First-principles data

| compound | case | theory | remark | shortest bond from adsorbate O to surface Ir [Å] | C-H bond length within the adsorbate [Å] | C-C bond length within the adsorbate [Å] | C-O bond length within the adsorbate [Å] | O-H bond length within the adsorbate [Å] |
|---|---|---|---|---|---|---|---|---|
| CH3CH2OH on Cl/Ir(111) at an Cl precoverage of 7.8 atoms/nm² | 1.03 nm² cell | rev-vdW-DF2 | the layer rearranges into a higher form than its reference, and a lower one may exist; the search may have missed a lower arrangement of the layer | 2.12 | 1.10 | 1.51 | 1.45 | 1.00 |